First-principles data

crystal & functional & remark & result \\
\hline
Mo(CH2CHCH2) adsorbed on the Mo (111) facet & rev-vdW-DF2 & - & shortest Mo(adsorbate)–Mo(surface) bond length 2.54 Å; minimum bond length from adsorbed-species carbon to surface molybdenum 2.45 Å; longest Mo-C bond length in the adsorbate 2.35 Å; longest C-H bond length in the adsorbate 1.11 Å; intra-adsorbate C–C bond length 1.45 Å \\
Mo/N-terminated β-Mo2N(001) with adsorbed Mo(NH3)Br2 & rev-vdW-DF2 & some starts fell apart, so it may be short-lived & shortest Mo(adsorbate)–Mo(surface) bond length 2.25 Å; minimum bond length from adsorbed-species bromine to surface molybdenum 2.64 Å; intramolecular Mo–Br bond length of the adsorbed species 2.60 Å; intramolecular Mo–N bond length of the adsorbed species 2.27 Å; longest N-H bond length in the adsorbate 1.03 Å \\